Relaxed structures from a DFT study of Pd on Y's site in YAl3N4 (Cm)

They can include metastable forms and reference structures, such as a clean host or a free molecule. Learned potentials proposed many of the starting structures, and made any amorphous part.

A periodic cell (Al54N72PdY17, atomic moments summing to 2.5 μB), relaxed in r2SCAN:
144
Lattice="-6.4205 -3.2708 -10.0826 -5.9223 -11.4476 0.0128 -11.8446 6.5415 0.0256" pbc="T T T"
Y -18.264 -9.804 -10.052
N -12.184 -9.903 -8.761
N -12.171 -13.247 -8.71
N -18.082 -8.163 -8.712
N -12.189 -6.576 -8.738
N -18.109 -4.873 -8.724
N -12.203 -3.282 -8.736
N -18.113 -1.544 -8.749
N -12.188 -0.003 -8.727
N -18.099 1.803 -8.701
N -15.435 -9.821 -8.606
N -21.28 -8.175 -8.558
N -9.527 -8.189 -8.625
N -15.437 -6.534 -8.606
N -21.364 -4.932 -8.593
N -9.528 -4.905 -8.625
N -15.451 -3.25 -8.609
N -9.525 -1.647 -8.626
N -15.446 0.033 -8.608
Al -10.485 -9.844 -8.003
Al -16.384 -8.176 -7.974
Al -22.294 -6.603 -7.968
Al -10.486 -6.554 -7.996
Al -16.405 -4.891 -7.981
Al -10.501 -3.277 -7.992
Al -16.414 -1.597 -7.99
Al -10.481 -0.004 -7.99
Al -16.379 1.705 -7.984
Al -13.661 -9.848 -7.642
Al -19.548 -8.169 -7.587
Al -13.672 -6.555 -7.629
Al -19.588 -4.896 -7.61
Al -7.768 -4.843 -7.648
Al -13.682 -3.271 -7.622
Al -7.765 -1.703 -7.648
Al -19.592 -1.605 -7.632
Al -13.672 0.008 -7.617
N -13.529 -11.494 -6.672
N -7.615 -6.499 -6.686
N -13.542 -8.205 -6.65
N -19.449 -6.526 -6.61
N -13.556 -4.918 -6.638
N -7.66 -3.272 -6.593
N -19.467 -3.244 -6.637
N -13.559 -1.633 -6.631
N -13.524 1.637 -6.623
N -11.042 -9.825 -6.13
N -16.952 -8.174 -6.099
N -11.045 -6.547 -6.123
N -16.966 -4.892 -6.109
N -11.068 -3.276 -6.127
N -16.971 -1.618 -6.12
N -5.109 -1.647 -6.138
N -11.036 -0.008 -6.116
N -16.963 1.649 -6.117
Al -11.925 -11.465 -5.628
Al -11.93 -8.188 -5.616
Al -17.842 -6.534 -5.586
Al -11.944 -4.915 -5.609
Al -17.855 -3.255 -5.605
Al -6.021 -3.268 -5.611
Al -11.943 -1.635 -5.606
Al -17.855 0.02 -5.613
Al -11.918 1.633 -5.594
Y -9.103 -6.534 -5.053
Y -9.095 -0.005 -5.051
Y -9.111 -9.817 -5.037
Y -15.024 -8.165 -5.013
Y -20.949 -6.537 -4.998
Y -15.046 -4.906 -5.014
Y -9.16 -3.271 -5.006
Y -15.052 -1.645 -5.011
Y -15.036 1.635 -5.024
N -8.956 -11.444 -3.665
N -8.983 -8.172 -3.699
N -8.986 -4.919 -3.678
N -8.984 -1.622 -3.679
N -14.905 -0.002 -3.675
N -8.982 1.632 -3.696
N -14.895 3.269 -3.673
N -12.242 -8.176 -3.566
N -14.923 -6.529 -3.647
N -6.315 -6.534 -3.587
N -12.243 -4.908 -3.561
N -18.154 -3.261 -3.557
N -14.925 -3.283 -3.647
N -6.308 -3.266 -3.569
N -12.243 -1.644 -3.561
N -6.308 -0.001 -3.586
N -12.231 1.631 -3.561
N -18.15 -6.542 -3.549
Al -7.278 -8.168 -2.952
Al -7.277 1.635 -2.952
Al -13.209 -6.535 -2.919
Al -19.082 -4.902 -2.915
Al -7.276 -4.903 -2.946
Al -13.211 -3.279 -2.92
Al -7.276 -1.634 -2.947
Al -13.199 -0.004 -2.933
Al -13.192 3.266 -2.929
Al -10.462 -8.176 -2.582
Al -10.47 -4.915 -2.571
Al -4.534 -3.267 -2.589
Al -10.47 -1.632 -2.573
Al -16.39 0.005 -2.565
Al -4.54 0.002 -2.596
Al -10.464 1.632 -2.579
Al -16.412 -6.551 -2.545
Al -16.416 -3.259 -2.546
N -10.326 -9.817 -1.594
N -10.347 -6.549 -1.584
N -4.415 -4.9 -1.608
N -10.345 -3.274 -1.591
N -16.269 -1.622 -1.575
N -4.401 -1.625 -1.604
N -10.34 -0.001 -1.592
N -10.343 3.26 -1.59
N -16.309 -4.905 -1.541
N -7.837 -8.176 -1.083
N -13.778 -6.529 -1.053
N -7.84 -4.908 -1.076
N -13.78 -3.28 -1.053
N -7.837 -1.633 -1.077
N -13.76 -0.001 -1.065
N -1.899 0.001 -1.099
N -7.838 1.639 -1.082
N -13.756 3.27 -1.062
Al -8.713 -9.811 -0.557
Al -8.724 -6.548 -0.563
Al -8.726 -3.272 -0.565
Al -2.788 -1.636 -0.567
Al -8.727 0.003 -0.566
Al -14.643 1.64 -0.553
Al -8.73 3.274 -0.564
Al -14.683 -4.903 -0.496
Al -14.65 -1.632 -0.55
Pd -5.962 -11.444 -0.071
Y -5.912 -8.325 0.008
Y -5.907 -4.962 0.007
Y -11.842 -3.252 0.026
Y -5.907 -1.659 0.006
Y -11.832 0.054 0.022
Y -5.908 1.633 0.004
Y -11.829 3.42 0.02

A periodic cell (Al54N72PdY17, charge +2, atomic moments summing to 0.8 μB), relaxed in r2SCAN with forces of up to 0.11 eV/Å left:
144
Lattice="-6.4205 -3.2708 -10.0826 -5.9223 -11.4476 0.0128 -11.8446 6.5415 0.0256" pbc="T T T"
Y -12.321 -11.586 -10.028
Pd -24.105 -8.172 -10.035
Y -18.237 0.141 -10.019
N -12.199 -13.346 -8.671
N -12.185 -9.902 -8.748
N -18.096 -8.165 -8.724
N -12.195 -6.571 -8.734
N -18.128 -4.877 -8.724
N -12.216 -3.282 -8.741
N -18.121 -1.545 -8.742
N -12.205 -0.006 -8.735
N -18.128 1.904 -8.666
N -15.441 -9.823 -8.602
N -21.302 -8.174 -8.576
N -9.533 -8.189 -8.619
N -15.447 -6.536 -8.606
N -21.399 -4.943 -8.592
N -9.526 -4.9 -8.623
N -15.464 -3.253 -8.612
N -9.525 -1.649 -8.624
N -15.484 0.043 -8.615
Al -10.484 -9.833 -7.985
Al -16.395 -8.176 -7.984
Al -10.501 -6.563 -7.985
Al -16.416 -4.897 -7.986
Al -10.528 -3.277 -7.987
Al -16.415 -1.611 -7.986
Al -10.504 0.008 -7.991
Al -16.331 1.706 -7.954
Al -22.246 -6.603 -7.93
Al -13.675 -9.838 -7.64
Al -19.54 -8.172 -7.582
Al -13.682 -6.553 -7.628
Al -19.598 -4.897 -7.605
Al -7.836 -4.838 -7.61
Al -13.695 -3.275 -7.625
Al -7.834 -1.704 -7.61
Al -19.609 -1.613 -7.631
Al -13.68 0.002 -7.618
N -13.52 -11.503 -6.686
N -7.607 -6.488 -6.705
N -13.544 -8.208 -6.641
N -19.483 -6.531 -6.606
N -13.567 -4.919 -6.632
N -7.667 -3.27 -6.577
N -19.487 -3.243 -6.63
N -13.574 -1.634 -6.637
N -13.552 1.634 -6.628
N -11.035 -9.827 -6.116
N -16.972 -8.179 -6.111
N -11.043 -6.549 -6.113
N -16.981 -4.896 -6.113
N -11.077 -3.276 -6.129
N -16.976 -1.617 -6.123
N -5.105 -1.646 -6.141
N -11.048 -0.009 -6.12
N -16.97 1.656 -6.133
Al -11.923 -11.457 -5.62
Al -11.93 -8.189 -5.603
Al -17.853 -6.54 -5.604
Al -11.952 -4.919 -5.606
Al -17.861 -3.252 -5.619
Al -6.023 -3.263 -5.591
Al -11.957 -1.637 -5.608
Al -17.853 0.015 -5.611
Al -11.933 1.628 -5.598
Y -9.105 0.006 -5.057
Y -9.102 -13.067 -4.983
Y -9.107 -9.829 -5.001
Y -15.043 -8.161 -5.021
Y -9.097 -6.539 -5.048
Y -15.06 -4.909 -5.013
Y -9.182 -3.27 -4.987
Y -15.057 -1.655 -5.008
Y -15.042 1.633 -5.005
N -8.973 -8.172 -3.686
N -8.988 -4.924 -3.676
N -8.986 -1.608 -3.683
N -14.916 -0.013 -3.669
N -8.991 1.64 -3.698
N -14.887 3.27 -3.658
N -8.909 -11.443 -3.594
N -18.146 -6.557 -3.564
N -14.941 -6.53 -3.632
N -6.312 -6.526 -3.593
N -12.254 -4.913 -3.557
N -14.946 -3.294 -3.627
N -6.297 -3.258 -3.562
N -18.147 -3.248 -3.57
N -12.256 -1.651 -3.563
N -6.291 0.001 -3.576
N -12.24 1.623 -3.565
N -12.239 -8.177 -3.547
Al -7.286 1.641 -2.952
Al -7.267 -8.155 -2.943
Al -13.213 -6.536 -2.921
Al -19.009 -4.902 -2.939
Al -7.279 -4.9 -2.939
Al -13.215 -3.286 -2.921
Al -7.282 -1.628 -2.944
Al -13.206 -0.013 -2.932
Al -13.182 3.251 -2.921
Al -10.452 -8.176 -2.57
Al -16.442 -6.594 -2.571
Al -10.473 -4.921 -2.566
Al -4.524 -3.263 -2.573
Al -16.447 -3.217 -2.569
Al -10.476 -1.632 -2.574
Al -16.398 0.017 -2.558
Al -4.529 0.003 -2.573
Al -10.476 1.619 -2.58
N -10.274 -9.827 -1.569
N -10.339 -6.554 -1.574
N -4.409 -4.892 -1.596
N -10.349 -3.274 -1.597
N -16.303 -1.616 -1.555
N -4.35 -1.612 -1.576
N -10.346 -0.005 -1.592
N -10.377 3.252 -1.575
N -16.41 -4.906 -1.533
N -7.799 -8.165 -1.061
N -13.809 -6.521 -1.056
N -7.837 -4.903 -1.073
N -13.807 -3.289 -1.052
N -7.835 -1.631 -1.078
N -13.767 -0.013 -1.06
N -1.696 0.003 -1.058
N -7.844 1.645 -1.083
N -13.72 3.26 -1.04
Al -8.72 -6.537 -0.553
Al -8.73 -3.269 -0.565
Al -14.663 -1.631 -0.55
Al -8.731 0.001 -0.567
Al -8.741 3.268 -0.571
Al -8.686 -9.778 -0.527
Al -14.667 -4.903 -0.497
Al -2.761 -1.667 -0.535
Al -14.64 1.63 -0.541
Y -11.857 -6.534 0.02
Y -5.909 -4.958 0.012
Y -11.849 -3.255 0.017
Y -5.905 -1.659 0.003
Y -11.832 0.054 0.021
Y -5.906 1.627 -0.005

A periodic cell (Al54N72PdY17, charge +3), relaxed in r2SCAN with forces of up to 0.20 eV/Å left:
144
Lattice="-6.4205 -3.2708 -10.0826 -5.9223 -11.4476 0.0128 -11.8446 6.5415 0.0256" pbc="T T T"
Y -12.294 -11.828 -9.925
Y -18.216 0.381 -9.912
N -12.184 -10.039 -8.801
N -18.081 -8.157 -8.781
N -12.2 -6.618 -8.766
N -18.135 -4.833 -8.772
N -12.249 -3.294 -8.787
N -18.134 -1.41 -8.795
N -12.211 -0.007 -8.761
N -15.439 -9.837 -8.617
N -21.225 -8.173 -8.63
N -9.545 -8.209 -8.637
N -15.458 -6.532 -8.635
N -21.425 -4.99 -8.62
N -9.535 -4.888 -8.629
N -15.49 -3.221 -8.633
N -9.534 -1.674 -8.63
N -15.522 0.099 -8.646
N -6.299 -3.959 -8.474
N -6.298 -2.579 -8.471
Al -10.497 -9.874 -8.011
Al -16.393 -8.174 -8.026
Al -10.517 -6.589 -8.003
Al -16.428 -4.879 -8.017
Al -10.58 -3.283 -8.005
Al -16.439 -1.571 -8.017
Al -10.513 0.011 -8.009
Al -22.089 -6.656 -7.876
Al -16.184 1.764 -7.897
Al -13.671 -9.889 -7.684
Al -13.694 -6.576 -7.667
Al -13.714 -3.277 -7.653
Al -19.617 -1.57 -7.674
Al -19.474 -8.167 -7.6
Al -19.579 -4.875 -7.634
Al -13.673 0.011 -7.637
Al -7.95 -4.76 -7.518
Al -7.945 -1.787 -7.519
N -7.597 -6.429 -6.759
N -13.502 -11.569 -6.742
N -13.53 -8.252 -6.695
N -13.596 -4.939 -6.668
N -19.489 -3.208 -6.684
N -13.588 -1.622 -6.677
N -19.519 -6.516 -6.646
N -13.594 1.642 -6.641
N -7.792 -3.273 -6.399
N -17.017 -8.176 -6.156
N -11.142 -3.282 -6.171
N -5.113 -1.692 -6.17
N -16.999 -1.592 -6.163
N -16.974 1.697 -6.153
N -11.038 -9.853 -6.149
N -11.039 -6.562 -6.133
N -17.006 -4.887 -6.148
N -11.053 -0.002 -6.138
Al -17.873 -3.234 -5.654
Al -11.917 -11.479 -5.649
Al -11.93 -8.209 -5.633
Al -17.873 -6.53 -5.631
Al -11.982 -4.941 -5.644
Al -11.98 -1.627 -5.64
Al -17.854 0.038 -5.637
Al -11.949 1.628 -5.603
Al -6.075 -3.264 -5.515
Y -15.06 -8.188 -5.101
Y -9.082 -6.546 -5.064
Y -15.073 -1.628 -5.059
Y -9.091 0.011 -5.079
Y -9.104 -9.812 -5.037
Y -15.084 -4.908 -5.037
Y -15.045 1.638 -4.96
Y -15.02 4.901 -4.958
Y -9.349 -3.275 -4.876
N -8.953 -8.173 -3.688
N -14.927 -6.578 -3.71
N -8.979 -4.968 -3.663
N -14.921 -3.254 -3.694
N -8.99 -1.567 -3.675
N -14.928 -0.032 -3.66
N -9.02 1.655 -3.719
N -8.932 -11.432 -3.648
N -12.228 -8.193 -3.579
N -18.17 -6.558 -3.61
N -6.302 -6.521 -3.608
N -12.243 -4.925 -3.587
N -18.155 -3.239 -3.617
N -12.239 -1.646 -3.591
N -6.303 0 -3.606
N -12.259 1.623 -3.575
N -14.876 3.27 -3.618
N -6.29 -3.254 -3.534
Al -13.21 -6.556 -2.98
Al -19.036 -4.893 -2.972
Al -13.201 -3.279 -2.973
Al -7.306 1.649 -2.981
Al -7.247 -8.157 -2.937
Al -7.274 -4.908 -2.936
Al -7.289 -1.615 -2.948
Al -13.209 -0.026 -2.939
Al -13.164 3.254 -2.892
Al -16.444 -6.625 -2.665
Al -16.44 -3.185 -2.656
Al -10.448 -8.188 -2.594
Al -10.466 -4.957 -2.557
Al -4.53 -3.259 -2.557
Al -10.479 -1.603 -2.568
Al -4.534 0.009 -2.602
Al -10.499 1.631 -2.587
Al -16.404 0.006 -2.541
N -16.344 -4.907 -1.801
N -10.272 -9.83 -1.587
N -10.319 -6.587 -1.574
N -4.396 -4.887 -1.594
N -10.341 -3.28 -1.633
N -4.347 -1.599 -1.59
N -10.364 0.012 -1.595
N -10.455 3.276 -1.551
N -16.362 -1.64 -1.52
N -13.809 -6.53 -1.115
N -7.828 -4.917 -1.072
N -13.797 -3.281 -1.105
N -7.848 -1.623 -1.086
N -13.78 -0.021 -1.067
N -1.729 0.002 -1.106
N -7.872 1.664 -1.107
N -7.727 -8.196 -1.027
N -13.659 3.283 -0.99
Al -8.682 -9.801 -0.557
Al -8.694 -6.568 -0.554
Al -14.612 -4.902 -0.578
Al -8.726 -3.279 -0.583
Al -14.674 -1.641 -0.58
Al -2.761 -1.642 -0.559
Al -8.745 0.009 -0.579
Al -8.771 3.285 -0.613
Al -14.628 1.645 -0.542
Pd -17.539 -4.904 -0.299
Y -11.862 -6.541 -0.017
Y -5.898 -5.042 0.004
Y -11.842 -3.22 -0.022
Y -5.915 -1.693 -0.023
Y -11.846 0.138 0.007
Y -5.925 1.625 -0.043

A periodic cell (Al27N36PdY8, charge +3), relaxed in r2SCAN with forces of up to 0.27 eV/Å left:
72
Lattice="0 -9.8123 0 9.1326 0 5.0285 -8.6343 -4.9061 5.0669" pbc="T T T"
Y 0.008 -6.606 0.04
Y 0.008 -3.204 0.033
N 0.127 -8.432 1.337
N 0.135 -4.902 1.289
N 0.129 -1.383 1.337
Al 1.946 -8.23 2.088
Al 1.844 -4.904 2.075
Al 1.947 -1.581 2.084
Al -1.459 -8.229 2.45
Al -1.369 -4.904 2.396
Al -1.456 -11.398 2.457
N -1.202 -6.575 3.347
N 4.703 -4.908 3.427
N -1.211 -3.24 3.357
N -1.244 -9.811 3.451
N 4.753 -8.194 3.469
N 4.741 -1.619 3.478
N 1.292 -8.187 3.895
N 1.281 -4.905 3.93
N 1.277 -1.627 3.882
N -4.663 -9.811 3.975
N -4.638 -6.522 4.005
N -4.641 -3.287 4.006
Al 0.409 -6.546 4.413
Al 0.4 -3.271 4.413
Al -5.535 -11.452 4.488
Al 0.385 -9.808 4.461
Al -5.533 -8.17 4.489
Al 6.348 -8.127 4.501
Al 6.327 -4.906 4.463
Al 6.34 -1.686 4.506
Al -5.503 -4.906 4.555
Y -2.743 -9.812 5.081
Y 3.216 -8.159 5.064
Y -2.66 -6.521 5.066
Pd -8.575 -4.911 5.095
Y 3.207 -4.907 5.055
Y -2.67 -3.297 5.074
Y 3.193 -1.658 5.064
N -2.573 -11.471 6.399
N 3.307 -9.816 6.382
N -2.576 -8.153 6.402
N 3.301 -6.52 6.449
N -5.859 -11.473 6.525
N 0.09 -9.812 6.487
N 5.982 -8.178 6.492
N -5.859 -8.149 6.525
N 0.112 -6.561 6.469
N -5.74 -4.905 6.548
N -2.483 -4.913 6.494
N 5.988 -4.904 6.497
N 0.114 -3.253 6.471
N 3.302 -3.293 6.452
N 5.987 -1.633 6.496
Al -0.863 -11.44 7.137
Al 5.002 -9.814 7.139
Al -0.864 -8.184 7.137
Al -0.737 -4.907 7.11
Al 5.031 -6.517 7.158
Al 5.032 -3.291 7.16
Al 1.796 -13.022 7.5
Al -4.038 -11.459 7.524
Al 1.833 -9.813 7.508
Al -4.04 -8.165 7.528
Al 1.796 -6.604 7.495
Al -4.001 -4.909 7.547
N 1.956 -11.439 8.512
N 1.959 -8.186 8.51
N 1.86 -4.907 8.576
N -1.395 -11.437 9.022
N -1.399 -8.185 9.022
N -1.223 -4.903 9.054

A periodic cell (Al27N36PdY8, charge -3), relaxed in r2SCAN with forces of up to 0.29 eV/Å left:
72
Lattice="0 -9.8123 0 9.1326 0 5.0285 -8.6343 -4.9061 5.0669" pbc="T T T"
Y 0.004 -3.094 0.012
N 0.123 -4.892 1.251
N 0.179 -1.517 1.362
N 0.281 -8.185 1.494
Al 1.805 -4.903 2.041
Al 1.939 -8.22 2.128
Al 1.835 -1.543 2.078
Al -1.311 -11.35 2.394
Al -1.326 -8.26 2.358
Al -1.311 -4.9 2.42
N 4.766 -8.172 3.447
N -1.203 -6.548 3.406
N 4.694 -4.902 3.448
N -1.219 -3.243 3.403
N -1.224 -9.794 3.511
N 4.674 -1.675 3.453
N 1.258 -4.895 3.927
N -4.679 -13.08 3.992
N 1.286 -11.428 3.991
N -4.668 -9.808 3.994
N 1.369 -8.175 4.046
N -4.678 -6.526 4.004
Al 0.404 -6.563 4.45
Al 0.378 -3.247 4.45
Al -5.554 -11.448 4.508
Al 0.409 -9.786 4.495
Al -5.558 -8.165 4.495
Al 6.473 -8.234 4.48
Al 6.325 -4.898 4.469
Al 6.321 -1.654 4.463
Al -5.653 -4.904 4.551
Y 9.106 -6.709 5.035
Y -2.712 -6.565 5.007
Y 3.175 -4.897 5.041
Y -2.722 -3.27 5.016
Y 3.203 -11.447 5.07
Y -2.739 -9.814 5.067
Pd 8.547 -9.501 5.15
Y 3.313 -8.164 5.088
N -2.555 -4.924 6.308
N -2.571 -11.459 6.386
N 3.323 -9.818 6.415
N -2.591 -8.175 6.412
N 3.324 -6.504 6.404
N 3.317 -3.279 6.408
N -5.782 -11.43 6.547
N 0.081 -9.808 6.533
N -5.835 -8.168 6.524
N 0.089 -6.557 6.491
N 5.997 -4.894 6.522
N 0.082 -3.27 6.497
N 5.976 -1.633 6.527
N 5.916 -8.152 6.577
N -5.707 -4.903 6.597
Al -0.876 -11.448 7.15
Al -0.855 -4.932 7.133
Al 5.024 -9.807 7.155
Al -0.884 -8.169 7.159
Al 5.016 -6.514 7.166
Al 5.02 -3.268 7.152
Al -4.019 -11.455 7.54
Al 1.84 -9.809 7.528
Al -4.081 -8.177 7.517
Al 1.838 -6.497 7.541
Al -3.941 -4.919 7.548
Al 1.826 -3.32 7.567
N 1.982 -11.445 8.492
N 1.987 -8.17 8.475
N 1.942 -4.917 8.508
N -1.623 -5.013 8.824
N -1.459 -11.396 8.987
N -1.442 -8.186 9.023

A periodic cell (Al27N36PdY8, charge -3), relaxed in r2SCAN with forces of up to 0.25 eV/Å left:
72
Lattice="0 -9.8123 0 9.1326 0 5.0285 -8.6343 -4.9061 5.0669" pbc="T T T"
N 0.159 -8.314 1.347
N 0.126 -4.94 1.275
N 0.096 -1.609 1.424
N 2.937 -9.803 1.621
Al 1.806 -1.552 2.034
Al 1.816 -8.262 2.082
Al 1.806 -4.913 2.067
Al -1.302 -8.248 2.418
Al -1.326 -4.918 2.419
Al -1.361 -1.604 2.45
N -1.229 -6.56 3.421
N -1.241 -3.289 3.442
N 4.793 -1.654 3.444
N -1.252 -9.821 3.509
N 4.755 -8.152 3.476
N 4.689 -4.906 3.467
N 1.263 -11.445 3.981
N -4.648 -9.818 3.966
N 7.178 -9.794 3.96
N 1.262 -8.187 3.989
N -4.647 -6.544 3.993
N 1.268 -4.908 3.954
N -4.658 -3.273 3.99
Al -5.534 -11.458 4.48
Al 0.374 -9.821 4.491
Al -5.539 -8.171 4.477
Al 6.38 -8.204 4.5
Al 0.373 -6.555 4.473
Al -5.701 -4.939 4.508
Al 6.34 -4.904 4.482
Al 0.373 -3.259 4.462
Al 6.41 -1.596 4.495
Y 3.209 -8.181 5.027
Y -8.586 -8.058 5.045
Y 3.236 -1.595 4.956
Y -8.602 -11.63 5.071
Y -2.748 -9.815 5.077
Y -2.706 -6.527 5.065
Y 3.183 -4.912 5.106
Y -2.726 -3.283 5.072
N 3.383 -3.185 6.318
N -2.591 -11.448 6.422
N 3.358 -9.823 6.361
N -2.578 -8.178 6.411
N 3.361 -6.59 6.387
N -2.504 -4.903 6.412
N -5.83 -11.457 6.533
N 0.083 -9.816 6.526
N -5.83 -8.177 6.529
N 6.022 -8.184 6.534
N 0.082 -6.566 6.491
N 6 -4.904 6.513
N 0.084 -3.225 6.491
N 6.015 -1.629 6.539
Al 5.051 -9.813 7.125
Al 5.046 -6.553 7.149
Al 5.039 -3.255 7.143
Al -0.883 -11.443 7.161
Al -0.87 -8.173 7.158
Al -0.799 -4.903 7.25
Al 1.861 -13.003 7.421
Al -4.065 -11.452 7.543
Al 1.876 -9.824 7.485
Al -4.052 -8.173 7.535
Al 1.831 -6.537 7.551
Al -3.951 -4.897 7.574
N 2.112 -4.814 8.161
N 2.03 -8.232 8.436
N 2.01 -11.431 8.458
N -1.419 -11.439 9.034
N -1.416 -8.19 9.027
Pd 0.914 -5.263 9.815

A periodic cell (Al27N36PdY8, charge -2, atomic moments summing to 0.8 μB), relaxed in r2SCAN with forces of up to 0.19 eV/Å left:
72
Lattice="0 -9.8123 0 9.1326 0 5.0285 -8.6343 -4.9061 5.0669" pbc="T T T"
Y 0.034 -6.702 0.03
Y 0.039 -3.106 0.03
N 0.135 -4.904 1.265
N 0.143 -8.327 1.409
N 0.146 -1.475 1.402
Al 1.845 -8.268 2.102
Al 1.817 -4.907 2.066
Al 1.845 -1.545 2.102
Al -1.317 -4.905 2.421
Al -1.335 -11.377 2.455
Al -1.338 -8.238 2.455
N -1.205 -6.547 3.418
N -1.201 -3.257 3.414
N -1.255 -9.809 3.539
N 4.77 -8.158 3.474
N 4.72 -4.907 3.45
N 4.765 -1.656 3.475
N -4.648 -13.087 4.001
N 1.281 -11.438 4
N -4.656 -9.809 3.989
N 1.282 -8.185 4.001
N -4.648 -6.534 4.001
N 1.282 -4.905 3.95
Al -5.535 -11.457 4.489
Al 0.381 -9.811 4.516
Al -5.535 -8.164 4.492
Al 6.39 -8.21 4.5
Al 0.396 -6.551 4.472
Al -5.645 -4.905 4.527
Al 6.36 -4.905 4.485
Al 0.396 -3.26 4.472
Al 6.389 -1.598 4.498
Pd -8.218 -4.889 4.939
Y 3.233 -11.426 5.032
Y 3.233 -8.198 5.028
Y -2.753 -9.812 5.11
Y -2.693 -6.534 5.058
Y 3.211 -4.909 5.07
Y -2.691 -3.283 5.056
N -2.571 -11.468 6.424
N 3.35 -9.812 6.403
N -2.57 -8.161 6.426
N 3.376 -6.578 6.367
N -2.512 -4.907 6.397
N 3.373 -3.237 6.369
N -5.837 -11.463 6.538
N 0.091 -9.81 6.545
N -5.836 -8.164 6.542
N 6.021 -8.187 6.549
N 0.096 -6.565 6.501
N 6.014 -4.903 6.519
N 0.095 -3.25 6.505
N 6.021 -1.623 6.546
N -5.684 -4.908 6.69
Al 5.049 -9.811 7.15
Al -0.864 -11.45 7.17
Al -0.863 -8.172 7.174
Al 5.055 -6.546 7.152
Al -0.82 -4.907 7.232
Al 5.053 -3.263 7.153
Al -4.046 -11.463 7.542
Al 1.865 -9.811 7.523
Al -4.045 -8.163 7.544
Al 1.857 -6.567 7.464
Al 1.854 -3.249 7.471
Al -3.94 -4.906 7.581
N 2.07 -4.911 8.251
N 2.002 -11.442 8.474
N 2.002 -8.181 8.475
N -1.454 -14.717 9.019
N -1.4 -11.445 9.043
N -1.4 -8.177 9.047

A periodic cell (Al27N36PdY8, charge -2, atomic moments summing to 0.8 μB), relaxed in r2SCAN with forces of up to 0.22 eV/Å left:
72
Lattice="0 -9.8123 0 9.1326 0 5.0285 -8.6343 -4.9061 5.0669" pbc="T T T"
N 0.125 -4.885 1.252
N 0.153 -1.507 1.331
N 0.09 -8.229 1.395
Al 1.805 -4.893 2.043
Al 1.799 -8.228 2.058
Al 1.811 -1.556 2.055
Al -1.365 -8.202 2.44
Al -1.322 -4.887 2.402
Al -1.309 -1.561 2.402
N 4.733 -8.157 3.43
N -1.231 -6.518 3.421
N 4.696 -4.888 3.429
N -1.215 -3.244 3.398
N 4.732 -1.617 3.436
N -1.257 -9.801 3.493
N 1.269 -4.894 3.929
N 1.281 -11.423 3.967
N -4.651 -9.81 3.956
N 1.273 -8.174 3.964
N -4.63 -6.548 3.966
N -4.643 -3.271 3.974
Al 0.382 -6.537 4.447
Al 0.386 -3.247 4.443
Al -5.539 -11.451 4.471
Al 0.373 -9.802 4.476
Al -5.533 -8.171 4.467
Al 6.364 -8.182 4.465
Al -5.583 -4.918 4.484
Al 6.333 -4.885 4.457
Al 6.361 -1.595 4.476
Y 3.218 -8.197 5.003
Y 3.19 -4.903 5.05
Y -2.693 -3.271 5.032
Y 3.217 -1.64 5.028
Y -2.749 -9.802 5.071
Y -8.614 -8.01 5.062
Y -2.7 -6.524 5.055
N 3.366 -6.575 6.344
N -2.584 -11.451 6.394
N 3.347 -9.815 6.369
N -2.579 -8.161 6.406
N -2.536 -4.89 6.393
N 3.342 -3.259 6.383
N -5.844 -11.447 6.513
N 0.087 -9.803 6.517
N -5.831 -8.156 6.509
N 6.008 -8.174 6.51
N 0.094 -6.551 6.487
N 6.005 -4.896 6.493
N 0.085 -3.25 6.481
N 6.011 -1.619 6.504
N -5.76 -4.889 6.554
Al -0.877 -11.441 7.141
Al 5.047 -9.806 7.117
Al -0.873 -8.165 7.146
Al 5.051 -6.543 7.118
Al 5.044 -3.261 7.125
Al -0.829 -4.886 7.199
Al -4.062 -11.444 7.512
Al 1.868 -9.813 7.495
Al -4.062 -8.151 7.515
Al 1.862 -6.574 7.46
Al -4.013 -4.887 7.514
Al 1.829 -3.29 7.526
N 2.068 -4.969 8.327
N 2.011 -11.434 8.452
N 2.007 -8.187 8.452
N -1.466 -14.695 8.995
N -1.443 -11.42 9.004
N -1.429 -8.157 9.013
Pd 0.614 -14.459 9.83
Y 0.503 -11.565 10.069

A periodic cell (Al27N36PdY8, charge +2, net moment 1 μB), relaxed in HSE06 with forces of up to 0.17 eV/Å left:
72
Lattice="0 -9.8123 0 9.1326 0 5.0285 -8.6343 -4.9061 5.0669" pbc="T T T"
Y 0.02 -6.638 0.025
Y 0.021 -3.191 0.023
N 0.116 -8.454 1.318
N 0.145 -4.914 1.258
N 0.115 -1.376 1.317
Al 1.917 -8.253 2.081
Al 1.844 -4.913 2.058
Al 1.916 -1.574 2.081
Al -1.424 -8.255 2.448
Al -1.341 -4.915 2.382
Al -1.423 -11.389 2.45
N -1.192 -6.584 3.344
N -1.192 -3.247 3.347
N 4.713 -4.917 3.423
N -1.259 -9.821 3.482
N 4.774 -8.212 3.466
N 4.771 -1.62 3.465
N 1.307 -8.2 3.903
N 1.287 -4.913 3.915
N 1.303 -1.626 3.901
N -4.662 -9.818 3.967
N -4.637 -6.529 3.987
N -4.639 -3.296 3.987
Al 0.418 -6.56 4.401
Al 0.417 -3.267 4.402
Al -5.538 -11.463 4.474
Al 0.389 -9.819 4.463
Al -5.537 -8.175 4.474
Al 6.367 -8.144 4.5
Al -5.514 -4.914 4.529
Al 6.341 -4.913 4.452
Al 6.366 -1.682 4.499
Y 3.227 -8.177 5.047
Y -2.66 -6.531 5.038
Pd -8.562 -4.917 5.047
Y 3.204 -4.915 5.037
Y -2.664 -3.302 5.039
Y 3.224 -1.655 5.045
Y -2.754 -9.823 5.091
N -2.57 -11.489 6.388
N 3.315 -9.824 6.373
N -2.572 -8.156 6.388
N 3.317 -6.533 6.413
N -2.484 -4.916 6.438
N 3.317 -3.297 6.415
N -5.857 -11.49 6.519
N 0.092 -9.82 6.491
N 5.999 -8.191 6.492
N -5.859 -8.148 6.518
N 0.113 -6.57 6.457
N -5.74 -4.913 6.534
N 6.006 -4.913 6.486
N 0.116 -3.259 6.458
N 6 -1.637 6.491
Al -0.861 -11.449 7.13
Al 5.011 -9.821 7.128
Al -0.862 -8.192 7.13
Al 5.038 -6.526 7.137
Al -0.745 -4.914 7.087
Al 5.038 -3.3 7.138
Al 1.813 -13.041 7.473
Al -4.026 -11.477 7.521
Al 1.843 -9.823 7.499
Al -4.027 -8.168 7.522
Al 1.813 -6.603 7.471
Al -3.981 -4.916 7.521
N 1.961 -11.455 8.495
N 1.961 -8.19 8.493
N 1.845 -4.917 8.534
N -1.386 -11.449 9.019
N -1.386 -8.187 9.019
N -1.177 -4.911 9.041
